Simulation summary

| compound | space group | theory | result |
|---|---|---|---|
| SnNiLi | P6₃/mmc | r2SCAN meta-GGA | D_calc 6.70 g/cc; cohesion energy 3.38 eV per atom; electronic DOS g(EF) 0.384 per eV per atom |
| Fe₂OCl₂ | I4/mmm | r2SCAN+U | atomic volume 18.7 Å^3/atom |
| Zr3Ru4Si4 | Immm | GGA-PBE | formation energy per atom -0.82 eV per atom |
| VFeMnO₅ | C2/c | r2SCAN+U | D_calc 4.03 g/cc; energy above the convex hull of competing phases 51 meV atom⁻¹ |